- bare monoclinic ZrO2(001), surface O atom (bonded to 3 Zr; 1.7 Å below the surface's top heavy atom; one of 4 alike): r²SCAN on r²SCAN+rVV10 geometries (remark: the surface is metastable, as it has a lower form) Bader charge of O (ground state) -1.29 e, Bader charge of O (with the core hole, counting its charge) -0.80 e